Simulation summary

Crystal & Symmetry & Method & Result & measured \\
\hline
K2Hg3O4 & C2/m & DFT (r2SCAN) & formation energy from the elements -0.79 eV per atom & - \\
BaCa2Sb2 & P-3m1 & hybrid DFT (HSE06) & calculated band gap 1.73 eV & - \\
Mo2HF7 & I41md, tetragonal & a study of an altermagnet's splitting in HSE06 (with r²SCAN+U's k-mesh correction) & average altermagnetic spin splitting (HSE06) 0.054 eV & - \\
TiCuGeAs & P4/nmm, tetragonal & r²SCAN+rVV10 & density ρ 7.17 g cm⁻³; energy relative to competing phases 57 meV atom⁻¹; cohesive energy 4.53 eV per atom; density of states at the Fermi level 0.21 per eV per atom & - \\
BeSiO3 & C2/c & DFT (r2SCAN) & calculated direct gap Eg^dir 6.81 eV & - \\
CsCrWCl6 & C2, monoclinic & r²SCAN+U & net spin moment 0.00 μB per atom & - \\
LuTeCl & P63mc, hexagonal & DFT-PBE & net spin moment 0.00 μB per atom & - \\
Nb5Au7 & P3m1, trigonal & DFT (r2SCAN) & net spin moment 0.00 μB per atom & - \\
AgTaS3 & Cmcm, orthorhombic & r²SCANh & calculated direct gap Eg^dir 0.85 eV; density ρ 6.87 g cm⁻³; energy relative to competing phases 2 meV atom⁻¹ & AgTaS3 (phase not stated): density = 6.82 g/cm³ (orthorhombic, layered) \\
NaCaSb & F-43m, cubic & DFT (r2SCAN) & net spin moment 0.00 μB per atom & - \\
Cs2PbF6 & P-31m, trigonal & HSEsol & formation energy from the elements -2.47 eV per atom & - \\
RbMnTaS4 & Ama2 & r²SCAN+rVV10 & calculated direct gap Eg^dir 1.81 eV & - \\